Computed values

| Crystal | Space group | Theory | ΔHf [eV/atom] |
|---|---|---|---|
| Sr2RhSe3F | P4/mmm | r2SCAN | -1.76 |